{"compound": "adsorbed CO₂ on Al-terminated RuAl(100)", "method": "RPBE//rev-vdW-DF2", "remark": "the same calculation in rev-vdW-DF2 missed its lab check", "adsorption energy, with more negative values meaning stronger binding [eV]": -0.90, "formation energy relative to H₂O(g), CH₄(g) and H₂(g) [eV]": 1.12}
{"compound": "SiHCl3 adsorbed on Si/Ti-terminated Ti5Si3(0001)", "method": "optB88-vdW//rev-vdW-DF2", "remark": "the same calculation in rev-vdW-DF2 missed its lab check; the program warned about an electronic state", "adsorption energy, with more negative values meaning stronger binding [eV]": -2.58, "formation energy relative to HCl(g), SiH₄(g) and H₂(g) [eV]": -5.07}